formula  symmetry  theory  result
CdAs  P63/mmc, No. 194  PET-OMAD-S (machine-learned potential)  formation energy per atom 0.16 eV/atom
CsNiVF6  Imma, No. 74  DFT-r2SCAN  computed E_g sampled on the k-grid (possibly larger than the full-zone gap, set to 0 when less than 0.1 eV) 0.90 eV